{"formula": "RhPt8Ga6", "sg": "R-3", "xc": "DFT (r2SCAN)", "D(EF) with spin-orbit interaction [per eV per atom]": 0.35}
{"formula": "C₇H₁₆N₂O₄", "sg": "P2₁, No. 4", "xc": "r2SCAN with spin–orbit coupling", "spin splitting of the valence band [meV]": 0.00, "spin splitting ΔCB [meV]": 0.00}
{"formula": "LiAcPt₂Sn₂", "sg": "P-3m1, No. 164", "xc": "DFT (r2SCAN)", "CIE 1976 lightness": 74, "a* value": 11, "colour coordinate b*": 11, "C*": 15}
{"formula": "Y₂SiO₄(CO₃)", "sg": "P-1, No. 2", "xc": "DFT (r2SCAN)", "bulk modulus divided by modulus of rigidity": 2.11, "longitudinal sound velocity [km s⁻¹]": 7.17, "vt [km s⁻¹]": 3.87, "average speed of sound [km s⁻¹]": 4.31, "ΘD [K]": 571, "minimum phonon thermal conductivity [W/m·K]": 1.6}
{"formula": "cobaltomenite (CoSeO₃·2H₂O)", "xc": "r2SCAN+U", "maximum integrated spin magnetization within an atomic sphere [μ_B]": 2.62, "energy of the lowest competing magnetic order relative to the lowest altermagnetic order [meV per magnetic atom]": -1.4}
{"formula": "Y₃ZnAl₂", "sg": "P-3m1, No. 164", "xc": "DFT (r2SCAN)", "electric field gradient (EFG) Vzz at zinc nuclei [×10²¹ V/m²]": 0.20, "EFG asymmetry parameter η at the Zn site": 0.00, "Zn quadrupolar coupling magnitude [MHz]": 0.593, "position of the highest-frequency peak in the zinc NQR spectrum [MHz]": 0.178}
{"formula": "La₂Zn₂Ga", "sg": "C2/m, No. 12", "xc": "DFT (r2SCAN)", "ρλ product along the least favorable axis [×10⁻¹⁶ Ω m²]": 37.7, "current spin polarization [%]": 2}
{"formula": "Rb3K3PbBr8", "sg": "R-3m", "xc": "r2SCAN+rVV10", "me* (∥ ab) [m0]": 0.74, "c-axis electron effective mass [m0]": 1.8}